First-principles data

r2SCAN+rVV10 predicts that cubic ordered Cd0.25Zn0.75Te (P-43m) has a modulus of rigidity of 21 GPa and a Young's modulus of 55 GPa.